Relaxed structures from a DFT study of interstitial H near the interface of SiO2 on the polar faces of 4H-SiC (model 3)

They can include metastable forms and reference structures, such as a clean host or a free molecule. Learned potentials proposed many of the starting structures, and made any amorphous part.

A periodic cell (C182H17O124Si238, charge -1), relaxed in HSE06:
561
Lattice="10.6704 11.089 0 -11.524 11.089 0 -0.2774 0.1456 26.3739" pbc="T T T"
C 4.131 4.503 0.601
C 3.281 7.494 0.593
C -5.611 9.687 0.621
C 3.684 15.557 0.63
C 2.835 18.527 0.612
C -0.964 3.025 0.74
C 5.508 9.665 0.686
C -3.435 11.917 0.739
C 7.606 11.894 0.668
C -6.481 12.625 0.717
C 4.602 12.619 0.736
C -4.372 14.852 0.659
C 6.704 14.862 0.7
C 0.031 0.064 0.753
C 1.96 2.188 0.753
C 1.159 5.227 0.752
C -1.801 5.985 0.788
C -4.791 6.719 0.76
C 6.322 6.721 0.763
C 0.34 8.18 0.801
C -2.592 8.964 0.793
C 8.518 8.971 0.829
C -8.691 10.412 0.83
C -0.376 11.145 0.761
C 1.539 13.272 0.789
C -1.374 14.106 0.766
C 0.73 16.305 0.772
C -2.222 17.056 0.808
C -0.093 19.262 0.803
C 2.424 10.417 0.86
Si -7.8 13.844 1.235
Si -1.326 1.276 1.28
Si 0.732 3.504 1.346
Si -2.249 4.259 1.323
Si 2.873 5.746 1.264
Si -6.086 7.974 1.253
Si 5.018 7.952 1.298
Si -3.932 10.185 1.305
Si -6.905 10.886 1.267
Si 4.191 10.893 1.311
Si -1.719 12.364 1.332
Si -4.767 13.12 1.318
Si 6.31 13.129 1.325
Si 3.289 13.835 1.28
Si -2.666 15.33 1.327
Si -5.662 16.072 1.289
Si 5.413 16.084 1.306
Si 2.442 16.814 1.294
Si -0.105 6.466 1.367
Si -3.08 7.214 1.358
Si 2.031 8.664 1.382
Si -0.883 9.445 1.397
Si 7.183 10.192 1.357
Si 0.311 14.589 1.371
Si -0.526 17.545 1.381
Si -3.488 18.293 1.367
Si 1.612 19.737 1.366
Si -1.29 20.54 1.414
Si -9.896 11.632 1.622
Si 1.202 11.629 1.644
C 0.75 3.504 3.237
C -2.24 4.244 3.22
C 2.89 5.734 3.177
C -3.083 7.211 3.244
C 5.015 7.946 3.198
C -6.087 7.951 3.179
C -3.926 10.16 3.211
C 7.173 10.166 3.236
C -6.93 10.893 3.196
C 4.174 10.889 3.219
C -1.775 12.369 3.238
C 9.304 12.37 3.204
C -4.789 13.116 3.208
C 6.305 13.115 3.212
C 3.299 13.848 3.198
C -7.798 13.856 3.165
C -2.665 15.326 3.224
C -5.657 16.07 3.186
C 5.43 16.073 3.201
C 2.461 16.813 3.201
C -3.504 18.304 3.246
C -0.095 6.462 3.254
C 2.044 8.668 3.269
C -0.92 9.427 3.284
C 0.328 14.589 3.259
C -0.521 17.55 3.264
C 1.617 19.756 3.26
C -1.342 20.519 3.291
C -9.908 11.637 3.414
C 1.193 11.631 3.434
Si 2.464 4.005 3.826
Si -3.522 5.479 3.839
Si 4.591 6.217 3.824
Si -4.376 8.439 3.832
Si 6.727 8.436 3.847
Si -7.348 9.173 3.849
Si -5.218 11.382 3.829
Si -3.079 13.599 3.845
Si 8.017 13.605 3.838
Si -6.082 14.346 3.815
Si 5.013 14.351 3.828
Si -3.944 16.563 3.84
Si 4.161 17.318 3.825
Si 0.315 1.797 3.905
Si -0.53 4.742 3.86
Si 1.613 6.946 3.869
Si -1.374 7.699 3.875
Si 3.746 9.169 3.866
Si 0.766 9.884 3.949
Si -2.221 10.649 3.866
Si 8.884 10.657 3.872
Si 5.882 11.389 3.852
Si -8.174 12.139 3.88
Si 2.922 12.136 3.903
Si -0.105 12.884 3.931
Si 2.038 15.092 3.851
Si -0.955 15.827 3.869
Si 1.19 18.036 3.873
Si -1.793 18.789 3.883
Si 0.349 20.977 3.943
C 2.466 4.004 5.731
C -3.517 5.476 5.736
C 4.592 6.218 5.724
C -4.374 8.431 5.735
C 6.725 8.431 5.742
C -5.218 11.384 5.732
C 5.88 11.384 5.745
C -3.082 13.603 5.742
C 8.015 13.604 5.737
C -6.078 14.348 5.717
C 5.02 14.347 5.727
C 2.04 15.091 5.749
C -3.943 16.565 5.736
C 4.164 17.311 5.728
C 0.324 1.791 5.786
C -0.522 4.742 5.755
C 1.615 6.952 5.763
C -1.374 7.697 5.769
C -7.354 9.176 5.751
C 3.744 9.174 5.761
C 0.763 9.901 5.824
C -2.227 10.647 5.764
C 8.873 10.65 5.765
C -8.191 12.138 5.769
C 2.907 12.134 5.786
C -0.099 12.878 5.805
C -0.948 15.831 5.763
C 1.188 18.043 5.767
C -1.8 18.787 5.773
C 0.339 20.993 5.818
Si -4.797 13.11 6.343
Si 6.302 13.114 6.349
Si -5.655 16.073 6.345
Si 5.442 16.077 6.346
Si 0.762 3.517 6.38
Si -2.23 4.246 6.354
Si 2.892 5.723 6.37
Si -0.092 6.468 6.384
Si -3.088 7.204 6.358
Si -6.079 7.941 6.363
Si 5.019 7.936 6.368
Si 2.044 8.669 6.409
Si -0.953 9.415 6.409
Si -3.939 10.149 6.362
Si 7.162 10.15 6.369
Si -6.92 10.895 6.373
Si 4.178 10.893 6.385
Si -9.907 11.645 6.399
Si 1.189 11.64 6.411
Si -1.808 12.372 6.383
Si 9.291 12.376 6.38
Si -7.778 13.865 6.363
Si 3.32 13.864 6.375
Si 0.336 14.605 6.393
Si -2.657 15.333 6.358
Si 2.467 16.815 6.375
Si -0.517 17.557 6.388
Si -3.512 18.291 6.364
Si 1.621 19.762 6.405
Si -1.375 20.507 6.409
C -2.221 4.249 8.236
C -3.08 7.205 8.245
C -4.8 13.107 8.228
C 6.299 13.108 8.232
C -7.787 13.863 8.247
C -2.648 15.338 8.239
C -5.658 16.075 8.232
C 5.439 16.076 8.234
C -3.506 18.293 8.248
C 0.766 3.515 8.271
C 2.888 5.725 8.262
C -0.085 6.477 8.275
C -6.084 7.936 8.255
C 5.015 7.933 8.257
C -9.057 8.677 8.296
C 2.04 8.675 8.299
C -0.949 9.42 8.302
C -3.937 10.141 8.253
C 7.162 10.14 8.257
C -6.93 10.893 8.258
C 4.168 10.891 8.267
C -9.914 11.645 8.295
C 1.183 11.642 8.304
C -1.804 12.368 8.259
C 9.294 12.37 8.257
C 3.312 13.862 8.254
C 0.339 14.604 8.28
C 2.46 16.816 8.265
C -0.512 17.567 8.278
C -1.374 20.511 8.301
Si -3.937 3.754 8.828
Si -4.365 14.841 8.829
Si -0.103 0.059 8.927
Si 2.045 2.284 8.914
Si -0.946 3.005 8.869
Si 4.156 4.489 8.882
Si 1.185 5.241 8.907
Si -1.794 5.981 8.873
Si -4.785 6.715 8.858
Si 6.313 6.712 8.861
Si 3.311 7.439 8.918
Si 0.333 8.197 8.942
Si -2.651 8.916 8.913
Si -5.649 9.659 8.876
Si 5.451 9.657 8.881
Si -8.634 10.404 8.911
Si 2.463 10.401 8.917
Si -0.532 11.146 8.929
Si -3.513 11.87 8.856
Si 7.587 11.871 8.858
Si -6.517 12.625 8.865
Si 4.582 12.625 8.87
Si 1.618 13.372 8.919
Si -1.374 14.092 8.872
Si 3.729 15.58 8.884
Si 0.758 16.33 8.91
Si -2.22 17.069 8.876
Si 2.884 18.53 8.916
Si -0.092 19.287 8.942
Si -3.075 20.005 8.916
C -0.945 2.993 10.747
C -3.932 3.755 10.69
C -4.776 6.717 10.735
C -3.519 11.858 10.728
C 7.58 11.858 10.729
C -6.529 12.624 10.749
C -1.373 14.081 10.75
C -4.36 14.843 10.691
C -5.203 17.805 10.738
C -0.111 0.067 10.837
C 4.146 4.49 10.775
C 1.178 5.244 10.806
C -1.775 5.985 10.757
C 3.301 7.434 10.827
C -2.64 8.906 10.827
C -5.652 9.653 10.761
C 5.447 9.651 10.765
C -8.638 10.409 10.807
C 2.459 10.407 10.81
C -0.539 11.155 10.839
C 4.57 12.624 10.752
C -9.476 13.38 10.823
C 1.621 13.38 10.826
C 3.719 15.58 10.775
C 0.75 16.333 10.806
C -2.203 17.074 10.76
C 2.874 18.524 10.825
C -3.065 19.994 10.83
C 0.339 8.211 10.863
C -0.087 19.302 10.862
Si -2.213 4.249 11.298
Si -5.221 4.987 11.29
Si -4.801 13.11 11.273
Si 6.298 13.111 11.272
Si -2.642 15.337 11.299
Si -5.648 16.075 11.293
Si 0.741 3.519 11.405
Si -3.071 7.159 11.423
Si -6.071 7.922 11.375
Si 5.027 7.92 11.38
Si -3.941 10.139 11.377
Si 7.158 10.139 11.38
Si -6.922 10.893 11.386
Si 4.176 10.893 11.386
Si -9.914 11.651 11.433
Si 1.182 11.651 11.433
Si -1.857 12.383 11.421
Si 9.243 12.384 11.42
Si 0.313 14.608 11.404
Si -3.498 18.248 11.427
Si 2.873 5.704 11.468
Si -0.085 6.48 11.458
Si -9.044 8.7 11.486
Si 2.053 8.699 11.487
Si -0.947 9.439 11.508
Si -7.761 13.869 11.463
Si 3.337 13.87 11.463
Si 2.444 16.794 11.464
Si -0.511 17.57 11.457
Si -1.371 20.53 11.509
C -2.187 4.261 13.119
C -5.24 4.993 13.102
C -4.807 13.088 13.082
C 6.291 13.09 13.08
C -2.615 15.349 13.119
C -5.667 16.082 13.107
C -6.066 7.887 13.245
C 0.709 3.527 13.285
C -3.067 7.109 13.345
C 5.031 7.886 13.252
C -3.954 10.112 13.252
C 7.144 10.114 13.254
C -6.902 10.887 13.272
C 4.195 10.889 13.27
C -9.914 11.686 13.316
C 1.181 11.686 13.314
C -1.914 12.396 13.347
C 9.185 12.398 13.345
C 0.282 14.616 13.283
C 2.864 5.683 13.426
C -0.061 6.493 13.379
C -9.012 8.73 13.421
C 2.085 8.73 13.422
C -7.726 13.876 13.444
C 3.371 13.877 13.443
C 2.433 16.773 13.418
C -0.488 17.584 13.376
C -3.494 18.199 13.351
C -0.941 9.466 13.467
C -1.366 20.557 13.47
Si 0.241 1.804 13.831
Si -2.814 2.663 13.842
Si 4.633 6.145 13.846
Si -4.354 8.352 13.823
Si 6.744 8.355 13.828
Si -5.194 11.426 13.767
Si 5.903 11.429 13.765
Si -0.188 12.894 13.831
Si -3.242 13.75 13.844
Si 4.202 17.235 13.831
Si -0.586 4.767 13.887
Si -3.56 5.27 13.859
Si -8.16 12.117 13.915
Si 2.935 12.118 13.911
Si -5.873 14.396 13.873
Si 5.225 14.398 13.87
Si -1.012 15.857 13.88
Si -3.987 16.358 13.863
Si 2.39 3.92 14.029
Si 1.65 7.006 14.029
Si -1.383 7.689 14.001
Si -7.235 9.163 13.955
Si 3.861 9.166 13.954
Si -2.319 10.665 13.989
Si 8.78 10.668 13.989
Si 1.963 15.011 14.027
Si 1.223 18.095 14.027
Si -1.809 18.779 14.003
Si -10.286 10.002 14.061
Si 0.806 10.002 14.056
C -3.933 3.739 15.081
C -4.361 14.826 15.085
O 0.092 1.878 15.442
O -4.38 8.236 15.446
O -5.061 11.646 15.383
O 6.036 11.655 15.38
O -0.337 12.972 15.442
O 4.401 17.039 15.437
O -0.903 4.833 15.519
O 4.848 5.945 15.455
H -1.407 7.66 15.483
O 6.715 8.248 15.452
O -8.098 11.927 15.537
O 2.993 11.928 15.533
O -1.325 15.928 15.509
H -1.83 18.749 15.484
O -6.856 9.124 15.585
O 4.241 9.14 15.582
O -2.636 10.672 15.622
O 8.463 10.683 15.623
O 2.052 3.643 15.66
O 1.764 7.216 15.666
O -10.082 10.254 15.706
O 1.001 10.257 15.699
O 1.624 14.734 15.658
O 1.336 18.304 15.663
H -3.933 3.734 16.165
H -4.359 14.82 16.169
Si -3.982 11.085 16.448
Si 7.118 11.103 16.446
Si 1.016 2.657 16.505
Si -5.533 8.713 16.475
Si 5.562 8.736 16.475
Si 0.587 13.752 16.505
Si -9.127 11.262 16.593
Si 1.959 11.263 16.583
Si 4.701 6.045 17.049
Si 4.265 17.112 17.03
Si -0.591 4.883 17.107
Si -1.018 15.985 17.095
Si 1.85 6.77 17.22
Si 1.422 17.87 17.221
O -4.792 9.923 17.257
O 6.308 9.943 17.258
O -9.817 12.549 17.321
O 1.276 12.55 17.318
O 0.011 3.434 17.503
O 0.581 5.878 17.477
O 3.168 5.896 17.471
O -5.855 7.487 17.479
O 5.227 7.521 17.486
O -3.606 12.249 17.481
O 7.495 12.275 17.471
O -0.418 14.536 17.497
O 0.148 16.983 17.481
O 2.736 16.988 17.473
O 5.016 15.85 17.674
O -8.398 10.543 17.828
O 2.69 10.52 17.801
O -6.05 15.92 17.754
O -2.203 16.587 18.026
O -1.762 5.46 18.065
O 1.803 7.844 18.425
O 1.381 18.951 18.419
Si -3.931 12.738 18.966
Si 7.168 12.758 18.957
O -4.538 14.233 18.965
O 6.571 14.257 18.973
Si 5.239 15.161 19.117
Si -5.837 15.169 19.166
O -0.602 7.618 19.447
Si -8.536 10.538 19.444
Si 2.564 10.505 19.415
Si -1.907 17.376 19.443
O -1.033 18.757 19.416
Si -1.525 6.266 19.483
O 4 14.229 19.579
O -7.104 14.268 19.612
Si 0.891 8.199 19.732
O -4.983 11.749 19.707
O 6.1 11.766 19.674
Si 0.471 19.305 19.73
O 1.142 9.809 19.836
O -2.543 12.737 19.795
O 8.549 12.726 19.798
O -2.995 6.725 19.94
O -7.287 9.632 19.944
O 3.825 9.597 19.9
O -9.954 9.826 19.852
O 2.615 11.999 20.043
O -3.362 17.769 20.006
O -8.486 12.034 20.081
O -5.224 5.272 20.159
O -5.565 16.303 20.277
O -1.099 16.302 20.359
O -0.815 5.203 20.485
O -5.258 7.896 20.536
O 5.873 7.854 20.539
Si -4.399 6.541 20.716
Si 3.383 13.253 20.727
Si -7.706 13.285 20.765
Si -4.768 17.611 20.775
Si 4.769 8.932 21.035
Si -6.36 8.946 21.081
O 1.355 7.617 21.179
O 0.911 18.686 21.169
Si -5.25 11.705 21.318
Si 5.83 11.699 21.281
Si 8.613 12.746 21.409
Si -2.487 12.856 21.402
O 4.571 12.634 21.638
O 5.569 10.168 21.729
O -6.497 12.674 21.652
O 2.445 14.114 21.708
O -8.644 14.156 21.748
O -5.561 10.186 21.78
O -2.207 14.386 21.8
Si -1.187 15.633 21.826
O -1.611 3.106 21.904
Si -0.811 4.502 21.944
O 3.801 8.151 22.049
O 9.621 11.625 21.979
O -1.335 11.937 22.038
O -3.919 12.343 21.992
O 7.138 12.346 21.975
O 2.807 5.713 22.099
O -7.338 8.123 22.055
O 2.349 16.745 22.061
O -4.086 6.166 22.243
Si 2.467 7.284 22.309
O -4.448 17.354 22.343
Si 2.014 18.317 22.308
O 0.234 15.218 22.439
O 0.675 4.231 22.5
Si 2.282 4.279 22.636
Si 1.843 15.31 22.608
O -1.867 16.734 22.781
O -1.582 5.462 22.96
O -2.361 9.898 23.303
O -2.632 20.55 23.293
Si -2.987 6.112 23.419
Si 9.498 10.96 23.439
Si -3.313 16.978 23.422
Si -1.511 11.238 23.484
O -2.632 7.552 23.942
O 2.033 7.604 23.871
O 1.547 18.531 23.873
O -11.238 11.088 24.115
O -0.025 11.084 24.104
O 2.73 4.204 24.206
O 2.266 15.197 24.181
O -4.86 8.587 24.419
Si -3.274 9.017 24.371
O 8.503 11.741 24.425
O -3.684 15.745 24.375
O -3.106 18.231 24.397
O 6.462 8.807 24.493
H -6.493 11.072 24.509
Si -3.461 19.778 24.451
O -3.554 5.179 24.608
O -2.223 12.254 24.553
O -6.221 15.245 24.602
O -7.254 8.964 24.748
O 3.961 9.137 24.7
O 5.828 11.267 24.724
O -4.571 13.326 24.739
O 6.953 13.647 24.677
O 4.808 15.026 24.672
O 4.096 6.422 24.768
O -4.261 10.7 24.776
O 3.63 17.367 24.771
Si -5.858 9.83 25.03
Si 3.937 4.836 25.108
Si -7.957 7.598 25.07
Si 3.185 7.747 25.059
Si 3.467 15.8 25.121
Si 5.355 9.777 25.202
Si 7.145 12.138 25.187
Si -4.769 14.858 25.175
Si 6.328 15.018 25.222
Si -3.675 12.1 25.27
Si -10.71 11.508 25.572
Si 0.427 11.507 25.584
O 1.352 1.99 25.727
O -2.472 9.172 25.799
O -9.374 10.575 25.803
O 1.77 10.572 25.827
O 0.966 13.073 25.761
O -2.912 20.408 25.821
H -1.207 3.196 26.017
H 0.824 5.361 26.029
H -5.028 6.886 26.038
H 6.073 6.876 26.042
H -6.741 12.735 25.993
H 4.317 12.754 26.013
H -1.6 14.253 26.043
H 0.404 16.435 26.048
H -2.06 6.166 26.071
H 0.047 8.337 26.079
H -2.472 17.224 26.093
H -0.374 19.417 26.081
